{"compound": "SiO2 (amorphous, densified)", "system": "reaction Si-O + NH3 → Si-NH2 + H-O of one molecule with one Si-O bond, pristine network before the molecule arrives, at one representative 1.62 Å bond from the attacked Si in its SiO4 unit to the leaving O, which bridges 2 Si at 137°", "method": "r2SCAN+rVV10", "remark": "the glass is a bond-switching model", "Bader charge on the attacked Si atom [e]": 3.27, "QTAIM charge of the leaving O atom [e]": -1.63}
{"compound": "HfO2(-111) (monoclinic, clean surface)", "system": "surface Hf atom (bonded to 6 O, and to N of the adsorbate; 0.9 Å below the adsorbate-free surface's top heavy atom; one of 3 alike) beside the adsorbed product of the step Zr(NMe2)4 → Zr(NMe2)3* + NMe2*, adsorbate coverage of 0.76 per nm²", "method": "r2SCAN on r2SCAN+rVV10 geometries", "remark": "the product may have lower forms", "ground-state Bader charge of Hf [e]": 2.61, "Q_Bader of Hf (final state, incl. core-hole charge) [e]": 2.72, "range of initial-state Hf 4f7/2 core-level shifts among like atoms (max − min) [eV]": 0.28}